Calculated properties

compound & space group & system & theory & remark & result \\
\hline
amorphous In-Ga-Zn-O (In:Ga:Zn = 3:1:1) & - & O atom (bonded to 3 In and 1 Zn; 3.71 Å from the defect) at interstitial H (charge +1; as a hydroxyl; nearest metals Ga at 2.4 Å, In at 2.6 Å, In at 2.7 Å, Zn at 2.8 Å and In at 3.0 Å) & HSE06 on r2SCAN geometries & such values missed their lab check; a learned potential made the glass & ¹⁷O NMR quadrupolar coupling parameter C_Q 2.93 MHz \\
amorphous ternary oxide containing gallium and zinc in a mole ratio of 1 to 5 & - & O atom (bonded to 1 Ga and 3 Zn; 2.68 Å from the defect) at interstitial H (charge -1; as H on metal; nearest metals Zn at 1.7 Å, Ga at 1.8 Å, Zn at 2.2 Å, Zn at 3.0 Å and Zn at 3.1 Å) & r²SCAN & such values missed their lab check; a learned potential made the glass; usually not the lowest form at this charge & ¹⁷O NMR quadrupolar coupling parameter C_Q 2.66 MHz; quadrupolar asymmetry parameter η$_Q$ 0.52 \\
*CH$_3$OH → *CH$_2$OH + *H on CH$_2$CHCH$_2$*-precovered Rh(211), 2.8 CH$_2$CHCH$_2$* nm⁻² & - & lateral cell area: 1.07 nm² & harmonic transition-state theory on optB88-vdW//rev-vdW-DF2 & the same calculation in rev-vdW-DF2 missed its lab check on clean surfaces' barriers; any barrier to entering the layer is left out & log10(reaction probability per collision from the gas) at 300 °C, site blocking by the layer ignored -4.6 \\
bare GaN(10-10) & - & ordered monolayer of the phosphonic acid C7H9O3P (R-PO(OH)2 → RPO3H* + H*, R = benzyl, H* on a surface anion), 3.04 molecules per nm², 1 per cell & BEEF-vdW on rev-vdW-DF2 geometries & not checked against measurements; protons moved, so the layer isn't quite the equation's product & SAM formation energy per molecule vs the unfunctionalized surface and gas-phase precursor (negative if exothermic) -5.12 eV \\
4H-SiC(1$\bar{1}$00) with an overlayer of SiO$_2$ & - & O atom (bonded to 2 Si at 1.60 to 1.61 Å with an angle of 148°; 4.8 Å from the defect's centre; 2.5 Å into the amorphous SiO2 from the interface) at an O vacancy (charge 0; 5.4 Å into the amorphous SiO2 from the interface) in a stack & PBEsol ΔSCF on HSE06 geometries & atoms' shifts narrowly missed their lab check; one small model of the interface & core-level shift (CLS) of O 1s from its mean binding energy inside the pristine (defect-free) amorphous SiO$_2$ -0.37 eV; initial-state term of the O 1s XPS chemical shift, measured from the mean peak position within the amorphous SiO$_2$ layer of the model without the defect -0.23 eV; ΔBE(O 1s), final-state component, w.r.t. avg. BE inside defect-free a-SiO$_2$ -0.14 eV \\
am-SiO$_2$ with a surface OH concentration of 4.1 per nm² & - & F atom (in F2Ge; bonded to Ge; one of 2 alike) of the adsorbed product of the step O-H* + O-GeF3* → (O)2GeF2* + HF (earlier: GeF4 binds at O-H and loses F as HF), at a coverage of 0.69/nm² & PBEsol ΔSCF on r2SCAN+rVV10 geometries & not checked against measurements; one small patch, and a learned potential made the glass; the surface is metastable, as it has a lower form; the product may have lower forms & ΔBE(F 1s) vs. F bonded to Ge in GeF$_4$(g) -1.12 eV \\
freestanding (010)-oriented monoclinic ZrO$_2$ (P21/c) thin film with a thickness of 6 cation layers & - & 2 N substituted for 3 O, 1× per 27 Å² surface cell on each side & one-shot HSE06 on r2SCAN+rVV10 orbitals and geometries & not checked against measurements; the k-mesh can miss a band edge & electron affinity E$_{vac}$ − E$_C$ (bulk E$_C$, avg. of both faces) 1.55 eV \\
indium phosphide (InP) & F$\bar{4}$3m & C_In at the P core of the 90° Shockley partial dislocation, Burgers vector 1/6⟨112⟩, line along ⟨110⟩, glide plane (111), core structure: glide set, with the double-period reconstruction, one defect per 16.7 Å of line & r²SCAN & this method missed its lab check in Si & segregation energy from the bulk (charge state +1) to the dislocation core (charge state 0), Fermi level at mid-gap, sign chosen so that positive means attraction 0.95 eV; defect–dislocation binding energy for q = +1, positive for attraction 0.62 eV; defect–dislocation binding energy for q = 0, positive for attraction 1.16 eV; defect–dislocation binding energy for q = -1, positive for attraction 1.67 eV \\
gaseous LaH(OEt)2 & - & name: diethoxohydridolanthanum & G0W0@ωB97X-D3(BJ)//ωB97X-D3(BJ) & not checked against measurements & binding energy of occupied level 1 counted down from the HOMO, degenerate levels counted once 8.2 eV; binding energy of occupied level 2 counted down from the HOMO, degenerate levels counted once 9.8 eV; binding energy of occupied level 3 counted down from the HOMO, degenerate levels counted once 9.9 eV; binding energy of occupied level 4 counted down from the HOMO, degenerate levels counted once 12.9 eV; binding energy of occupied level 5 counted down from the HOMO, degenerate levels counted once 13.2 eV; binding energy of occupied level 6 counted down from the HOMO, degenerate levels counted once 13.6 eV \\
aluminum nitride (AlN) & - & N self-interstitial complexed with Ge on the Al site, charge -1, spin 1/2, about Cs symmetry, nucleus: Ge with 4 N at 1.79 to 2.03 Å, part of the defect and with the most spin & r2SCAN on HSE06 geometries & this charge is never the stable one & ⁷³Ge quadrupolar coupling constant 76.4 MHz; integrated spin magnetization in the atom's Voronoi volume 0.313 electrons \\
O vacancy near the interface between amorphous Al$_2$O$_3$ and monolayer WSe$_2$, Al$_2$O$_3$ on top & - & 4.1 Å from interface 1 on the amorphous Al$_2$O$_3$ side, site bound to 4 Al, Fermi energy at the valence band edge of the WSe$_2$ monolayer, chemical potential from molecular O$_2$ & HISS & one site in one model; includes a wider rearrangement of the stack; not converged with the cell's size; an unsure charge correction; a lower structure may be missing; not checked against measurements & ΔE$_f$, charge state +2 2.32 eV \\
thermal atomic layer deposition of Ni on Ni(111) using Ni(iPr-dad)2 followed by CH$_3$CH(CH$_3$)OH & - & doses: 10 Pa for 2 s then 100 Pa for 10 s, with 5 s purges, iPr-dad: 1,4-diisopropyl-1,4-diazabutadiene & a mean-field microkinetic model on r2SCAN+rVV10//rev-vdW-DF2 (worse than guessing on published processes) & this model missed its lab check; the model has no sink for the precursor's carbon, so any that stays limits growth; no growth of Ni, with solid C favoured; that may be false, as this functional puts deposition too far uphill & net number of Ni atoms deposited per unit area per cycle at 100 °C 0.00 atoms/nm²; net number of Ni atoms deposited per unit area per cycle at 200 °C 0.00 atoms/nm²; net number of Ni atoms deposited per unit area per cycle at 300 °C 0.00 atoms/nm²; net number of Ni atoms deposited per unit area per cycle at 400 °C 0.00 atoms/nm² \\
cubic boron arsenide & F$\bar{4}$3m & Sc on the B site, charge 0, atom: As with 4 B at 2.07 to 2.11 Å and 1 Sc at 3.10 Å, 3.1 Å from the defect & r2SCAN ΔSCF & such values missed their lab check; one k-point can split like atoms by about 0.3 eV & As 3d core-level shift relative to the perfect crystal 0.27 eV; As 3d BE shift due to initial-state effects, relative to the perfect lattice 0.34 eV; final-state contribution to the As 3d core-level shift relative to the perfect crystal -0.07 eV \\
crystalline InGaZnO$_4$ (R3m) containing 7.7×10²⁰ cm⁻³ of substitutional Tl on 6.25% of the Ga positions & - & crystal with separate Ga and Zn layers, neutral dopants in a periodic supercell, undoped r2SCAN lattice parameters, without SOC & LAK on r2SCAN geometries & not checked against measurements & host-band free-carrier density normalised to the dopant density 0.00 \\
H interstitial near the amorphous Al$_2$O$_3$/bixbyite In$_2$O$_3$(001) interface & - & within amorphous Al$_2$O$_3$, 1.2 Å off interface 1, attached to 1 O in charge state q = +1, to 2 In in charge state q = -1 & HISS & one site in one model; shallow levels aren't counted & charge state stable throughout the bixbyite In$_2$O$_3$ bandgap 1 e \\
glassy GeS$_2$ & - & reaction S-S + HCl → S-Cl + H-S of one molecule with one S-S bond, single bond picked as typical, 2.06 Å, attacked S with S/Ge neighbour counts 1/1, leaving S with S/Ge counts 1/1, angle 95° to the bond & transition-state theory on r2SCAN+rVV10 & not checked against measurements; a learned potential made the glass; other bonds change too; the highest of 2 saddles; no tunnelling or back reaction & lg A at 900 °C (prefactor A in s⁻¹, incl. ZPVE contribution) 12.8 \\